Sc2AsPS8 [P1, no. 1] by PET-OMAD-S+D3(BJ) (machine-learned potential) => G_H 19.70 GPa, E_Hill 48.71 GPa, highest Γ-point phonon frequency of the simulation cell 588.9 1/cm, mixing enthalpy with respect to P-1 ScPS4 and P-1 ScAsS4 2.468 meV atom⁻¹, VRH Poisson's ratio 0.236
Mo2WSi6 [Fmmm, no. 69], (010) surface, 7.8 Å film by HSE06 => computed band gap 0.00 eV
Zn2CdS3 [P31m, no. 157], (10-10) surface, 17.5 Å film by r2SCAN+D3(BJ)-ATM => conduction band minimum below the vacuum level 3.71 eV
ErSeI [Pmmn], sheet, 1 layer by HSE06+D3(BJ) (remark: not the ground state) => conduction band minimum below the vacuum level 3.84 eV
InAl2Cu9 [Immm, no. 71] by PET-OMat-S (machine-learned potential) => G_H 33.76 GPa, E_Hill 92.84 GPa, highest Γ-point phonon frequency of the simulation cell 295.0 1/cm, mixing enthalpy with respect to Fm-3m Cu3Al and Fm-3m Cu3In 1.977 meV atom⁻¹, VRH Poisson's ratio 0.375, aggregate compressional wave velocity V_P 4.627 km/s
ZnLaPO [P4/nmm, no. 129], (101) surface, 10.9 Å film by AM05 (remark: doubtful: it includes the strain energy of another functional's geometry) => specific surface energy 0.97 J/m2
Ga3AlNP3 [P3m1], neutral Ga interstitial, 32-atom cell by PBEsol0 => computed E_LUMO − E_HOMO 0.000 eV
Ba2MgS2I2 [I4/mmm], (100) surface, 9.9 Å film by r2SCAN => conduction band minimum below the vacuum level 2.16 eV